r²SCAN+rVV10 with HSE06 band edges run on δ-Ni2Si(101)/hexagonal BN(0001) (remark: this method failed a lab check: a barrier's change between two metals on one substrate) finished: n-type barrier height = 2.53 eV, p-type barrier height = 2.99 eV
r²SCAN run on H-terminated diamond(110) with a LaGe overlayer finished: interfacial energy = 0.24 J/m²
r²SCAN+rVV10 with HSE06 band edges run on cubic RuGe(110) on an orthorhombic Ag2GeO3(001) substrate finished: band offset VBM(film) − VBM(substrate) = 0.70 eV, band offset CBM(film) − CBM(substrate) = 0.01 eV
a dielectric-dependent hybrid+SOC run on KNbO3/La0.5Bi0.5GaO3 on La0.5Bi0.5GaO3(001) (remark: this method failed a lab check: barrier for electrons) finished: band offset CBM(second layer) − CBM(first layer) = 1.738 eV
r²SCAN+rVV10 run on monoclinic ZrS3(001)/orthorhombic MoO3(100) junction finished: work of interfacial separation = 0.23 J/m², minimum distance across the interface d_min = 3.16 angstrom, interface dipole = -0.36 eV
r²SCAN+rVV10 run on orthorhombic GeSe(100)/orthorhombic ScAlN2(100) [wurtzite (11-20)] junction finished: work of interfacial separation = 1.31 J/m², minimum distance across the interface d_min = 1.91 angstrom, interface dipole = 2.61 eV
r²SCAN+rVV10 with HSE06 band edges run on tetragonal InGaAs2(100) [zincblende (110)] on a trigonal CaMg2Sb2(0001) substrate finished: band offset VBM(film) − VBM(substrate) = -0.14 eV, band offset CBM(film) − CBM(substrate) = -0.76 eV
HSE06 run on F interstitial at the ScSi(010)/Si(001) interface, 1.69×10¹⁴ cm⁻² (remark: an idealized interface; the same calculation in r2SCAN failed its lab check) finished: ΔE_seg (bulk Si → interface) = -2.17 eV, bulk-to-interface segregation energy ΔE_seg (ScSi bulk reference) = 0.07 eV, partition energy in ScSi relative to Si = -2.24 eV